DFT results

At the AM05 level, the Fe_{In} defect (site 4 of 4) in trigonal As3BIn2 (P3m1) (sublattice concentration 1/16) (remark: doubtful: the moment doesn't fit the electron count, so bands are partly filled on this k-mesh) shows a total magnetic moment per cell of 3.436 Bohr magnetons and a maximum site-projected spin moment of 2.825 Bohr magnetons.